First-principles data

With HSE06, we obtain for Ag3P11 [Cm] a calculated minimum direct band gap of 1.897 eV and a median optical transition energy E_med of 4.803 eV.

With r2SCAN, we obtain for HgGa4As4S [R3m] a mh* (harmonic average over directions) of 0.112 m_0.

With PBEsol, we obtain for tetragonal ScAu₆Zn [P4/mmm] a mean atomic volume of 16.9 Å3/atom.

Calculations on rhombohedral Ti₃Nb₂V₂N₇ [R3m] (+0.75% (0001) biaxial strain) with r2SCAN yield a cell parameter a of 3.020 Å, a c of 51.54 Å, a crystallographic density Dx of 6.476 g/cc, a ⟨dNN⟩ of 2.114 Å, a smallest first-neighbour distance of vanadium of 2.079 Å and a longest V–neighbour distance in the first coordination sphere of 2.096 Å.